the aqueous cleavage of the Zn-O bond of Zn(OH)(H2O)2-OZn(OH)(H2O)2 (a cluster model of an oxide of In, Ga, Zn or Sn, such as IGZO or ITO) by oxalic acid (3 further explicit waters, etchant at 1 mol/L, a path on which the metal first binds the new group) was studied in ωB97M-V/C-PCM//B3LYP-D4 (remark: this method missed its lab check; includes the metal's uptake of water; the metal may hold too few waters; forms with a further bridge, which can be much lower, were left out), where its Gibbs free energy of the reactant complex relative to the separated reactants at 25 °C equals -66.3 kJ mol⁻¹, its Gibbs energy of activation Δ‡G for TS1 measured from the isolated reactants (formation of the Zn-O bond, 25 °C) equals -60.7 kJ mol⁻¹, its relative Gibbs energy of intermediate 1 (bond intact, new group other than H2O on the metal center, 25 °C, separated reactants = 0) equals -83.5 kJ mol⁻¹, its G(TS2) − ΣG(isolated reactants) for the Zn–O bond-forming step at 25 °C equals -68.7 kJ mol⁻¹, its ΔG(IM2) relative to isolated reactants (bond unbroken, new metal-bound group other than H₂O, T = 25 °C) equals -102.1 kJ mol⁻¹ and its G(TS3, Zn-O breaking) − ΣG(isolated reactants) at 25 °C equals -76.9 kJ mol⁻¹. the reaction Cu(dmap)2* → Cu(dmap)* + dmap* on Cu(111) (dmap: 1-dimethylamino-2-propoxide) was studied in rev-vdW-DF2 (remark: this method puts whole depositions too far uphill), where its reaction energy at infinite separation of the adsorbed species equals -0.47 eV. Within r2SCAN on HSE06 geometries, C on N's site next to interstitial H in Si2N2O (Cmc21) (charge -1, spin 1/2, about C1 symmetry, nucleus: H with 1 C at 1.76 Å and 1 Si at 1.80 Å, part of the defect and with the most spin) (remark: this charge is never the stable one) is found to have a ¹H isotropic hyperfine coupling constant of 588 MHz, a ¹H dipolar hyperfine coupling T (A∥ = a_iso + 2T) of 12.9 MHz and a site spin magnetisation (Voronoi-cell integration) of 0.353 electrons. the protonolysis channel of the gas-phase Al(CH3)3 + HN(CH3)2 reaction leading to Al(N(CH3)2)(CH3)2 + CH4 was studied in transition-state theory with Eckart tunneling on ωB97M-V//ωB97X-D3(BJ) (remark: this method missed its lab check on rates), where its log₁₀ reaction probability per collision (100 °C, high-pressure limit) equals -6.9, its log₁₀ reaction probability per collision (200 °C, high-pressure limit) equals -6.6, its log₁₀ reaction probability per collision (300 °C, high-pressure limit) equals -6.4 and its log₁₀ reaction probability per collision (400 °C, high-pressure limit) equals -6.2. Within PBE0-D3(BJ)//ωB97X-D3(BJ), dissociative electron attachment to gas-phase GeH2FCl yielding H⁻ and GeHFCl (remark: not checked against measurements) is found to have a thermochemical threshold at 0 K of 2.74 eV. A C interstitial in 4H-silicon carbide (4H polytype, charge -2, C1 symmetry, atom: the defect's C, with 1 C and 3 Si as neighbours) was studied in DFT (r2SCAN), where its largest wavenumber from the one-atom partial Hessian (rest of the lattice frozen) equals 1156 1/cm, its second-highest vibrational wavenumber from the single-atom partial Hessian (all other atoms frozen) equals 792 1/cm and its Einstein wavenumber along the softest principal axis (all other atoms fixed) equals 413 1/cm. the gas-phase reaction Sn(tBu)Cl3 → SnCl3 + tBu was studied in ωB97M(2)//PBE0-D3(BJ), where its BDE at 298 K equals 269.4 kJ mol⁻¹. an O vacancy near the interface of amorphous ZrO2 on amorphous Al2O3 (1.8 Å into the amorphous ZrO2 from interface 1, at a site bonded to 4 Zr) was studied in DFT (r2SCAN) (remark: one site in one model; shallow levels aren't counted; a lower structure may be missing), where its equilibrium charge state for E_F = E_VBM of a-ZrO2 equals 2 e and its stable charge state at the CBM of amorphous ZrO2 equals 0.00 e. Within B2GP-PLYP-D3(BJ)//ωB97X-D3(BJ), the gas-phase dissociative ionization e⁻ + IrOF4 → IrOF3 + F⁺ + 2 e⁻ (remark: not checked against measurements) is found to have a thermochemical threshold at 0 K of 19.80 eV. Within HSE06 ΔSCF on r2SCAN+rVV10 geometries, an N atom (in C6H6N; bonded to H and C, and to Si of the surface) of the adsorbed product of the step OH* + aniline → NHPh* + H2O on α-cristobalite SiO2(101) surface with 4.9 single silanol groups per nm² (coverage 0.61 per nm²) (remark: not checked against measurements; the product may have lower forms) is found to have a N 1s BE shift (ref. N bonded to 2 H and C in PhNH2 gas) of -0.90 eV. Within r2SCAN+rVV10//rev-vdW-DF2, the reaction CH3C(O)NCH2* + O* → CH3C(O)NCH* + OH* on the Ir(111) surface (remark: the same calculation in rev-vdW-DF2 missed its lab check) is found to have an E_act vs. separately adsorbed reactants of 1.53 eV. An O atom (bonded to 1 Al at 1.90 Å and 2 In at 2.00 to 2.10 Å; 2.8 Å from the defect's centre; 0.6 Å into the amorphous In3GaZn2O8 from the interface) at an O vacancy with added F (charge +1; 2.6 Å into the amorphous In3GaZn2O8 from the interface) in a stack of bilayer of a-Al2O3 on top of a-In3GaZn2O8 was studied in hybrid DFT (HSE06) (remark: one small model of the interface), where its q_IAO(O) in the ground state equals -0.84 e. Within RPBE, Si at the (20-21)[1-210] symmetric tilt boundary in hexagonal close-packed Ru (1.39 solute atoms per nm²) (remark: the same calculation in r2SCAN missed its lab check) is found to have a segregation energy at the most stable site, relative to the most stable site in bulk Ru (negative = bound) of -0.64 eV. Within DFT (r2SCAN), Co on Rh's site at the top of the slip by 1/6[11-2] on (111) in Rh (Fm-3m) (remark: not checked against measurements) is found to have a ΔE_seg (site adjacent to the fault plane, nearest position, negative = segregation favored) of -0.060 eV and a Δγ per 1% of sites (dilute random solution estimate) of -5.0 mJ/m². Within ωB97X-D3(BJ), gaseous SiPhCl2⁺ (singlet, cation of: dichloro(phenyl)silicon) is found to have a Hirshfeld charge of the silicon atom of 0.59 e, a Hirshfeld charge on the phenyl ligand of 0.27 e and a Hirshfeld charge per Cl atom of 0.07 e. Within DFT (r2SCAN), Al substituting for Ru at the RuAl(110)/Ti-terminated TiN(111) coincidence interface (substituting for Ru 1.1 Å from the interface plane, one antisite atom per 1.64 nm², matched at 13:21 surface cells, rotated by 11.3°, TiN strained by 1.7% and -1.2%) (remark: not checked against measurements; an idealized interface, with no sites tried inside the TiN) is found to have a segregation energy relative to a substitutional site in bulk RuAl (negative = favorable segregation) of 0.08 eV. Within r2SCAN+rVV10, a free-standing (001) film of 8 cation layers cut from polar orthorhombic (Pca21) HfO2 (polar axis c, with 2 H2O taken up on each face and 1 × (H⁺ taken off on the positive face and H⁺ added on the negative face) per 26 Å² cell) (remark: not checked against measurements) is found to have an interlayer spacing between cation layers 7 and 8 (numbered from the positively polarized surface) of 2.505 Å. An O atom (bonded to 2 In and 2 Zn; 3.05 Å from the defect) (the lower in coupling of 2 such) at an O vacancy (charge 0; the missing O was bonded to 1 In, 1 Ga and 2 Zn; nearest metals In at 1.5 Å, Zn at 2.2 Å, Zn at 2.3 Å, Ga at 2.7 Å and Zn at 3.5 Å) in In-Ga-Zn oxide (amorphous, 1:1:2 metal atomic ratio) was studied in DFT (r2SCAN) (remark: such values missed their lab check; a learned potential made the glass), where its C_Q (e²qQ/h) of ¹⁷O equals 1.52 MHz and its electric-field-gradient (EFG) asymmetry η equals 0.23. polar orthorhombic (Pca21) Hf0.5Zr0.5O2 with Y on 12.5% of the cation sites and compensating vacancies on 3.12% of the O sites ((001) film at +2% biaxial strain, one quasi-random Hf14Zr14Y4O62 cell, single domain, axis 1 the long one and 3 along the polarization as counted from fluorite) was studied in DFT-PBEsol (remark: not checked against measurements), where its elastic stiffness coefficient c44 (Voigt notation) equals 68 GPa, its elastic stiffness coefficient c55 (Voigt notation) equals 52 GPa and its elastic stiffness coefficient c66 (Voigt notation) equals 82 GPa. Within r2SCAN with semicore states, an O atom (bonded to 1 In and 2 Ga at 1.84 to 2.18 Å) in a-InGaO (In:Ga = 2:1) (defect-free, quenched sample 1) (remark: such values missed their lab check; a learned potential made the glass) is found to have a C_Q (e²qQ/h) of ¹⁷O of 3.88 MHz. Within PBEsol on HSE06 geometries, an interstitial Ti atom in hexagonal gallium nitride (charge +1, spin 3/2, about C3v symmetry) (remark: the ground state is unsure) is found to have a total net spin on gallium atoms of 0.55 electrons, a total net spin on nitrogen atoms of 0.81 electrons and a total net spin on titanium atoms of 1.64 electrons. Within DFT (r2SCAN), an O atom (bonded to 1 In and 2 Ga; 3.60 Å from the defect) at interstitial H (charge +1; as a hydroxyl; nearest metals Ga at 2.4 Å, Zn at 2.7 Å, Zn at 2.8 Å, Zn at 2.9 Å and Ga at 3.0 Å) in amorphous In-Ga-Zn oxide (In:Ga:Zn = 3:1:1) (remark: not checked against measurements; a learned potential made the glass; without the cell's charged background, about 0.2 eV higher per unit of positive charge; with the core hole its sign may differ) is found to have an initial-state O 1s core-level shift (CLS) from the mean O binding energy in the defect-free film of -0.25 eV and a ΔE_B(O 1s, initial state) with respect to the same site in the defect-free cell of 0.20 eV. Substitutional Ti on the Mg site in rock-salt magnesium oxide (charge +2, no free-carrier scattering) was studied in PBEsol (partly with r2SCAN force constants) + T-matrix and Boltzmann transport (remark: the same calculation in r2SCAN missed its lab check on dopants that give free carriers; the defect's scattering is probably a little low), where its n_defect for a 10% reduction in κ_L at 300 K equals 4e+19 cm⁻³ and its n_defect for a 50% reduction in κ_L at 300 K equals 7.4e+20 cm⁻³. Within DFT-PBEsol, substitutional Ge on the Al site in zinc-blende aluminum antimonide (charge +1) (remark: its small supercell probably lowers the symmetry) is found to have a Ge–Sb distance to the 4 nearest Sb neighbors of 2.68 Å and a Ge–Sb stretching force constant for the 4 nearest Sb neighbors of 5.1 eV/Å². Within DD-r2SCAN, a defect pair of substitutional Sn and an interstitial H atom in diamond cubic silicon (Fd-3m) (net spin 0 μB at charge +1 and 1 μB at charge 0, in a metastable form at charge 0) (remark: one charge is never the lowest (negative U); such barriers missed their lab check, and real ones can be far lower) is found to have a non-radiative electron-capture barrier by Marcus theory, starting from charge state +1 of 0.03 eV. Within r2SCAN on r2SCAN+rVV10 geometries, a surface Ru atom (bonded to 6 Al and 4 Ru, and to Al of the adsorbate; level with the adsorbate-free surface's top heavy atom) beside reacted AlMe2(OiPr) (split into C4H10AlO (on Al and Ru) and CH3 (on Ru)) on bare RuAl(110) surface (coverage 1.00 per nm²) (remark: other products may be lower) is found to have a Bader charge on Ru in the ground state of -2.21 e and a Bader charge on core-ionised Ru, counting the hole's positive charge of -1.98 e. F on O's site next to interstitial F in InGaZnO4 (P2/m) (with its cations ordered, in its lowest form at each charge) was studied in DD-r2SCAN (remark: not checked against measurements), where its relaxation volume in charge state +2 with the Fermi level at the valence band maximum equals 16.1 Å³ and its relaxation volume (charge state +2, electron reservoir at the CBM) equals 23.5 Å³. one Rh atom on free-standing monolayer 1H-MoS2 with three empty S columns about one ring (at the transition state for passing through) was studied in r2SCAN+rVV10, where its magnitude of z relative to the sheet midplane equals 0.00 Å, its QTAIM charge of Rh equals -0.60 e, its Hirshfeld atomic spin moment, Rh equals 0.17 μB, its spin moment of the whole cell (N↑ − N↓) equals 3 μB, its shortest Rh-Mo distance equals 2.27 Å and its deformation energy of the sheet equals 1.41 eV. Within DFT-PBEsol, the Ni adatom on Si-terminated fluorite NiSi2(311) (ideal cut, lowest-energy termination) (remark: not checked against measurements; its lowest form is Ni on Si's site plus Si adatom; which defect holds an off-stoichiometry is unsure; a lower form of the defect may exist; this ideal face wouldn't be stable in equilibrium) is found to have an E_form^eff (T = 300 °C, vs. bulk crystal at exact stoichiometry) of 0.67 eV. Within optB88-vdW on rev-vdW-DF2 geometries, an ordered monolayer of the thiol C10H5F17S (R-SH → RS* + H*, R = 1H,1H,2H,2H-perfluorodecyl, H* on a surface anion) on bare monoclinic WO3(001) substrate (remark: not checked against measurements; a small difference, which magnifies errors; at one density or more, protons moved, so the layer isn't quite the equation's product) is found to have an energy change per molecule added on taking the packing density from 1.84 to 3.69 per nm² (negative if energy is released) of -2.2 eV. peracetic acid-mediated oxidation of the Ge–H bond of Ge(GeH3)2(SiH3)-H (a molecular model of SiGe) in water (3 further explicit waters, etchant at 1 mol/L, one-step oxidation) was studied in ωB97M-V/C-PCM//B3LYP-D4 (remark: this method missed its lab check), where its Gibbs free energy of the reactant complex relative to the separated reactants at 25 °C equals 39.7 kJ mol⁻¹ and its Gibbs free energy change from the separated reactants to the product complex at 25 °C equals -313.1 kJ mol⁻¹. the aqueous species Ti(OH)4(H2O)2⁻ (octahedral, doublet) was studied in B3LYP-D4/C-PCM with 12 explicit outer waters, where its average Ti–O(hydroxide) bond length equals 1.994 Å, its mean Ti–O(aqua) distance equals 2.385 Å, its average hydrogen-bond number ⟨N_HB⟩ (donor: solute, acceptor: outer waters) equals 5.5 and its mean number of H-bonds accepted by the solute from the outer waters equals 8.